Calculated properties

| compound | space group | case | method | remark | result |
|---|---|---|---|---|---|
| Na2W4O13 | P-1 | (1 0 0) surface | DFT (r2SCAN) | - | E_vac − E_VBM 6.55 eV |
| Ba9Pd6N2 | R-3 | (01-12) surface | DFT (r2SCAN) | may be polar | surface energy 0.56 J m⁻² |
| CaFeTi(PO4)3 | R3c | - | hybrid DFT (HSE06) | - | volume 12.8 Å3/atom |
| KGe2SiP3 | Pmc2_1 | - | the study of doping limits (r2SCAN, against HSE06's band edges) | - | p-type pinning level E_pin − E_VBM 0.95 eV; n-type doping limit below the CBM 0.62 eV; minimum of the electron and hole doping limits 0.62 eV |
| NaLi2NbSi4O12 | P2_1 | - | DFT (r2SCAN) | - | surface energy weighted by Wulff facet area fractions 0.29 J m⁻²; percentage area of the main crystallographic form in the equilibrium habit 84 % |
| Ba3HfSnSe4S3 | P63 | - | hybrid DFT (HSE06) | - | theoretical minimum direct band gap 0.76 eV |
| Ba4Ti2O7(O2) | P4/mmm | - | r2SCAN+U+rVV10 | - | bulk modulus B 112 GPa |
| Pr7O8Te2 | I4mm | - | r2SCAN+D4 | - | bulk modulus B 48 GPa |